First-principles data

Crystal; Symmetry; Case; Method; Remark; Result
Heusler FeCo2Ge; Fm-3m; Pb substituting for Ge, 25% Pb; r²SCAN; -; "lattice constant a 5.801 Å; mean distance from the doped site to its 8 nearest neighbours 2.601 Å; change in volume per atom 5.312 %"
ZnV2O4; Fd-3m, no. 227; Cu(V) center, 1 in 8; GGA-PBEsol; not the ground state; "lattice constant a 8.326 Å; mean distance from the doped site to its 6 nearest neighbours 2.127 Å; change in volume per atom 0.080 %"